Calculated properties

Calculations on cubic SrSnO$_{3}$ (Pm-3m) with RPBE+D3 yield a polycrystalline shear modulus in the Voigt-Reuss-Hill approximation of 84.48 GPa, a modulus of elasticity (Hill average) of 209.5 GPa, an elastic modulus C$_{11}$ of 263.8 GPa, an elastic modulus C$_{12}$ of 69.51 GPa, an elastic modulus C$_{44}$ of 76.94 GPa and a Poisson's ratio (Hill) of 0.240. With SevenNet-0 (machine-learned potential), we obtain for rock-salt AlN a polycrystalline shear modulus in the Voigt-Reuss-Hill approximation of 150.2 GPa, a modulus of elasticity (Hill average) of 380.3 GPa, an elastic modulus C$_{11}$ of 341.9 GPa, an elastic modulus C$_{12}$ of 235.0 GPa, an elastic modulus C$_{44}$ of 290.5 GPa and a Poisson's ratio (Hill) of 0.266. Measurements on AlN (P63mc) find a shear modulus of 131 GPa (ceramic, average over several tests, plate impact tests), a Young's modulus of 340 GPa and a Poisson's ratio of 0.25 (ceramic, hot-pressed). Calculations on trigonal Sc$_{5}$InN$_{6}$ (P-3m1) with PBEsol yield a polycrystalline shear modulus in the Voigt-Reuss-Hill approximation of 143.3 GPa, a modulus of elasticity (Hill average) of 349.5 GPa, an elastic modulus C$_{11}$ of 419.6 GPa and an elastic modulus C$_{12}$ of 108.4 GPa. Calculations on tetragonal SiC$_{3}$ (P-4m2) with GFN1-xTB (tight binding) yield a polycrystalline shear modulus in the Voigt-Reuss-Hill approximation of 221.7 GPa, a modulus of elasticity (Hill average) of 538.5 GPa, a Poisson's ratio (Hill) of 0.214, a longitudinal wave velocity of the polycrystalline aggregate of 13.71 km/s, a shear sound speed (polycrystalline) of 8.268 km/s and a θ$_{D}$ from the mean sound velocity of 1349 K. Calculations on trigonal Ag$_{9}$Ga$_{2}$Sn (P-3m1) with PET-MAD-S 1.6 (machine-learned potential) yield a polycrystalline shear modulus in the Voigt-Reuss-Hill approximation of 16.92 GPa, a modulus of elasticity (Hill average) of 47.24 GPa, a maximum zone-centre phonon frequency ω$_{max}$ of the modelled cell of 158.8 cm-1, a formation energy referenced to the Pm-3m phases of Ag$_{3}$Ga and Ag$_{3}$Sn of 8.092 meV atom⁻¹, a Poisson's ratio (Hill) of 0.396 and a longitudinal wave velocity of the polycrystalline aggregate of 3.196 km/s. Calculations on Pb2HfZrS6 (Pmc21) with PET-OMAD-S+D3(BJ) (machine-learned potential) yield a polycrystalline shear modulus in the Voigt-Reuss-Hill approximation of 28.66 GPa, a modulus of elasticity (Hill average) of 69.61 GPa, a maximum zone-centre phonon frequency ω$_{max}$ of the modelled cell of 338.4 cm-1, a formation energy referenced to the Pnma phases of PbZrS$_{3}$ and PbHfS$_{3}$ of 0.107 meV atom⁻¹, a Poisson's ratio (Hill) of 0.214 and a longitudinal wave velocity of the polycrystalline aggregate of 3.401 km/s. With PBE, we obtain for monoclinic FeNiSi$_{2}$ (P2$_{1}$) (remark: doubtful) a polycrystalline shear modulus in the Voigt-Reuss-Hill approximation of 111.1 GPa, a modulus of elasticity (Hill average) of 282.8 GPa, a Poisson's ratio (Hill) of 0.273, a longitudinal wave velocity of the polycrystalline aggregate of 7.470 km/s, a shear sound speed (polycrystalline) of 4.174 km/s and a θ$_{D}$ from the mean sound velocity of 619.9 K. With MACE-MPA-0 (machine-learned potential), we obtain for orthorhombic Hf$_{4}$Ti$_{2}$SiGeO$_{16}$ (Pmmm) a polycrystalline shear modulus in the Voigt-Reuss-Hill approximation of 106.2 GPa, a modulus of elasticity (Hill average) of 272.4 GPa, a maximum zone-centre phonon frequency ω$_{max}$ of the modelled cell of 784.6 cm-1, a Poisson's ratio (Hill) of 0.282, a longitudinal wave velocity of the polycrystalline aggregate of 6.969 km/s and a shear sound speed (polycrystalline) of 3.840 km/s. Calculations on monoclinic Zn$_{2}$SnSiN$_{4}$ (Pc) with PET-MAD-S 1.6 (machine-learned potential) yield a polycrystalline shear modulus in the Voigt-Reuss-Hill approximation of 89.87 GPa, a modulus of elasticity (Hill average) of 229.3 GPa and a maximum zone-centre phonon frequency ω$_{max}$ of the modelled cell of 833.4 cm-1. With r2SCAN, we obtain for matteuccite (NaH$_{3}$SO$_{5}$) a polycrystalline shear modulus in the Voigt-Reuss-Hill approximation of 13.69 GPa, a modulus of elasticity (Hill average) of 35.40 GPa, a Poisson's ratio (Hill) of 0.292, a longitudinal wave velocity of the polycrystalline aggregate of 4.655 km/s, a shear sound speed (polycrystalline) of 2.522 km/s and a θ$_{D}$ from the mean sound velocity of 380.8 K. With PBEsol, we obtain for trigonal In$_{6}$AsSb$_{5}$ (P3m1) a polycrystalline shear modulus in the Voigt-Reuss-Hill approximation of 20.79 GPa, a modulus of elasticity (Hill average) of 53.91 GPa, an elastic modulus C$_{11}$ of 75.90 GPa, an elastic modulus C$_{12}$ of 30.56 GPa and an elastic modulus C$_{13}$ of 25.80 GPa. Calculations on InGa2Al2As5 (Cm) with PET-MAD-S 1.6 (machine-learned potential) yield a polycrystalline shear modulus in the Voigt-Reuss-Hill approximation of 37.06 GPa, a modulus of elasticity (Hill average) of 93.13 GPa, a Poisson's ratio (Hill) of 0.257, a hardness (Vickers, empirical estimate) of 5.596 GPa, a longitudinal wave velocity of the polycrystalline aggregate of 4.883 km/s and a shear sound speed (polycrystalline) of 2.794 km/s. With MACE-MPA-0 (machine-learned potential), we obtain for tetragonal Sc$_{3}$P$_{2}$ (P4/m) a polycrystalline shear modulus in the Voigt-Reuss-Hill approximation of 55.96 GPa, a modulus of elasticity (Hill average) of 139.4 GPa, an elastic modulus C$_{11}$ of 173.6 GPa, an elastic modulus C$_{12}$ of 63.56 GPa, an elastic modulus C$_{13}$ of 49.88 GPa and an elastic modulus C$_{33}$ of 151.3 GPa. Calculations on rhombohedral InAlO$_{3}$ (R3m) with MACE-MPA-0 (machine-learned potential) yield a polycrystalline shear modulus in the Voigt-Reuss-Hill approximation of 83.66 GPa, a modulus of elasticity (Hill average) of 217.1 GPa, an elastic modulus C$_{11}$ of 273.9 GPa, an elastic modulus C$_{12}$ of 142.8 GPa, an elastic modulus C$_{13}$ of 116.7 GPa and an elastic modulus C$_{33}$ of 305.4 GPa. Calculations on monoclinic YInGaAlN$_{4}$ (Cm) with PET-OMAD-S (machine-learned potential) yield a polycrystalline shear modulus in the Voigt-Reuss-Hill approximation of 45.81 GPa, a modulus of elasticity (Hill average) of 123.9 GPa, a maximum zone-centre phonon frequency ω$_{max}$ of the modelled cell of 715.2 cm-1, a formation energy referenced to the Cm phases of In$_{2}$GaAlN$_{4}$ and Y$_{2}$GaAlN$_{4}$ of 7.469 meV atom⁻¹, a Poisson's ratio (Hill) of 0.353 and a longitudinal wave velocity of the polycrystalline aggregate of 6.109 km/s. With LDA, we obtain for rhombohedral PbSnI$_{4}$ (R-3m) a polycrystalline shear modulus in the Voigt-Reuss-Hill approximation of 8.25 GPa, a modulus of elasticity (Hill average) of 21.30 GPa, an elastic modulus C$_{11}$ of 31.57 GPa and an elastic modulus C$_{12}$ of 11.93 GPa. With PBEsol, we obtain for orthorhombic Ti$_{2}$N$_{2}$O (Cmc2$_{1}$) a polycrystalline shear modulus in the Voigt-Reuss-Hill approximation of 27.97 GPa, a modulus of elasticity (Hill average) of 77.00 GPa, a Poisson's ratio (Hill) of 0.377, a longitudinal wave velocity of the polycrystalline aggregate of 7.035 km/s and a shear sound speed (polycrystalline) of 3.131 km/s. With PET-OMat-S (machine-learned potential), we obtain for trigonal Ag$_{2}$In$_{3}$ (P-3m1) a polycrystalline shear modulus in the Voigt-Reuss-Hill approximation of 5.61 GPa, a modulus of elasticity (Hill average) of 16.26 GPa, an elastic modulus C$_{11}$ of 58.86 GPa, an elastic modulus C$_{12}$ of 51.00 GPa, an elastic modulus C$_{13}$ of 42.67 GPa and an elastic modulus C$_{33}$ of 84.59 GPa. Calculations on cubic ordered Zn$_{0.25}$Cd$_{0.75}$O (P-43m) with SevenNet-l3i5 (machine-learned potential) yield a polycrystalline shear modulus in the Voigt-Reuss-Hill approximation of 22.48 GPa, a modulus of elasticity (Hill average) of 63.04 GPa, a formation energy referenced to the F-43m phases of ZnO and CdO of 13.54 meV atom⁻¹, a Poisson's ratio (Hill) of 0.402, a longitudinal wave velocity of the polycrystalline aggregate of 4.732 km/s and a shear sound speed (polycrystalline) of 1.917 km/s. Calculations on Li10PNCl4 (Pm) with MACE-MPA-0 (machine-learned potential) yield a polycrystalline shear modulus in the Voigt-Reuss-Hill approximation of 18.02 GPa, a modulus of elasticity (Hill average) of 44.76 GPa, a maximum zone-centre phonon frequency ω$_{max}$ of the modelled cell of 515.1 cm-1, a formation energy referenced to the P2/m phases of Li$_{5}$NCl$_{2}$ and Li$_{5}$PCl$_{2}$ of 7.454 meV atom⁻¹, a Poisson's ratio (Hill) of 0.242 and a longitudinal wave velocity of the polycrystalline aggregate of 5.692 km/s. Calculations on orthorhombic AlGa$_{2}$P$_{2}$As (Imm2) with GFN1-xTB (tight binding) yield a polycrystalline shear modulus in the Voigt-Reuss-Hill approximation of 34.53 GPa and a modulus of elasticity (Hill average) of 87.25 GPa. With PET-OMAD-S (machine-learned potential), we obtain for Zn6Te5Se (P-4m2) a polycrystalline shear modulus in the Voigt-Reuss-Hill approximation of 23.45 GPa, a modulus of elasticity (Hill average) of 60.86 GPa, an elastic modulus C$_{11}$ of 87.89 GPa, an elastic modulus C$_{12}$ of 22.20 GPa, an elastic modulus C$_{13}$ of 40.28 GPa and an elastic modulus C$_{33}$ of 69.98 GPa. With MACE-MPA-0 (machine-learned potential), we obtain for triclinic Sn$_{5}$Pb$_{3}$S$_{2}$Se$_{2}$Te$_{4}$ (P1) a polycrystalline shear modulus in the Voigt-Reuss-Hill approximation of 14.81 GPa, a modulus of elasticity (Hill average) of 38.16 GPa, a maximum zone-centre phonon frequency ω$_{max}$ of the modelled cell of 167.8 cm-1, a formation energy referenced to the C2/m phases of Pb$_{4}$SSeTe$_{2}$ and Sn$_{4}$SSeTe$_{2}$ of 1.828 meV atom⁻¹, a Poisson's ratio (Hill) of 0.288 and a longitudinal wave velocity of the polycrystalline aggregate of 2.761 km/s. Calculations on MgZnIn4O8 (F-43m) with AM05 yield a polycrystalline shear modulus in the Voigt-Reuss-Hill approximation of 56.82 GPa, a modulus of elasticity (Hill average) of 149.8 GPa, a maximum zone-centre phonon frequency ω$_{max}$ of the modelled cell of 573.8 cm-1, a formation energy referenced to the Fd-3m phases of MgIn$_{2}$O$_{4}$ and ZnIn$_{2}$O$_{4}$ of -1.400 meV atom⁻¹, a Poisson's ratio (Hill) of 0.318 and a longitudinal wave velocity of the polycrystalline aggregate of 5.887 km/s. With RPBE, we obtain for rhombohedral BeGeAs$_{2}$ (R3m) (remark: doubtful) a polycrystalline shear modulus in the Voigt-Reuss-Hill approximation of 45.02 GPa, a modulus of elasticity (Hill average) of 108.1 GPa, an elastic modulus C$_{11}$ of 133.7 GPa, an elastic modulus C$_{12}$ of 30.57 GPa, an elastic modulus C$_{13}$ of 27.36 GPa and an elastic modulus C$_{33}$ of 107.9 GPa. With MACE-MPA-0 (machine-learned potential), we obtain for monoclinic VCrPt$_{4}$ (C2/m) (remark: not the ground state) a polycrystalline shear modulus in the Voigt-Reuss-Hill approximation of 99.07 GPa and a modulus of elasticity (Hill average) of 258.8 GPa. Calculations on Co2CuAl (C2/c) with EAM (force field) yield a polycrystalline shear modulus in the Voigt-Reuss-Hill approximation of 35.68 GPa, a modulus of elasticity (Hill average) of 94.24 GPa, a Poisson's ratio (Hill) of 0.321, a longitudinal wave velocity of the polycrystalline aggregate of 4.424 km/s, a shear sound speed (polycrystalline) of 2.272 km/s and a θ$_{D}$ from the mean sound velocity of 326.3 K. Calculations on CdTe with PET-OMAD-S (machine-learned potential) yield a polycrystalline shear modulus in the Voigt-Reuss-Hill approximation of 13.66 GPa, a modulus of elasticity (Hill average) of 36.88 GPa, an elastic modulus C$_{11}$ of 51.67 GPa, an elastic modulus C$_{12}$ of 35.43 GPa, an elastic modulus C$_{44}$ of 19.36 GPa and a Poisson's ratio (Hill) of 0.349. Experiment gives it a shear modulus of 14.2 GPa, a Young's modulus of 37 GPa (zincblende), a C11 of 55.7 GPa (zincblende, 77 K), a C12 of 37.4 GPa (293 K), a C44 of 19.6 GPa (zincblende, 77 K) and a Poisson's ratio of 0.4. With GFN1-xTB (tight binding), we obtain for In5GaP6 (P3m1) a polycrystalline shear modulus in the Voigt-Reuss-Hill approximation of 27.08 GPa, a modulus of elasticity (Hill average) of 71.85 GPa, an elastic modulus C$_{11}$ of 107.8 GPa, an elastic modulus C$_{12}$ of 50.15 GPa, an elastic modulus C$_{13}$ of 46.12 GPa and an elastic modulus C$_{33}$ of 121.6 GPa. With r2SCAN, we obtain for cubic ordered In$_{0.75}$Ga$_{0.25}$N (P-43m) a polycrystalline shear modulus in the Voigt-Reuss-Hill approximation of 65.40 GPa, a modulus of elasticity (Hill average) of 171.6 GPa, a formation energy referenced to the F-43m phases of InN and GaN of 33.26 meV atom⁻¹, a Poisson's ratio (Hill) of 0.312, a hardness (Vickers, empirical estimate) of 9.875 GPa and a longitudinal wave velocity of the polycrystalline aggregate of 5.947 km/s. Calculations on trigonal CuZnS$_{2}$ (P3m1) with PET-MAD-S 1.6 (machine-learned potential) yield a polycrystalline shear modulus in the Voigt-Reuss-Hill approximation of 26.21 GPa, a modulus of elasticity (Hill average) of 70.96 GPa, an elastic modulus C$_{11}$ of 119.4 GPa, an elastic modulus C$_{12}$ of 66.21 GPa, an elastic modulus C$_{13}$ of 54.53 GPa and an elastic modulus C$_{33}$ of 137.6 GPa. With PET-MAD-S 1.6 (machine-learned potential), we obtain for NbMo5 (P2/m) a polycrystalline shear modulus in the Voigt-Reuss-Hill approximation of 90.27 GPa, a modulus of elasticity (Hill average) of 230.1 GPa, a Poisson's ratio (Hill) of 0.275, a longitudinal wave velocity of the polycrystalline aggregate of 5.432 km/s, a shear sound speed (polycrystalline) of 3.028 km/s and a θ$_{D}$ from the mean sound velocity of 397.5 K.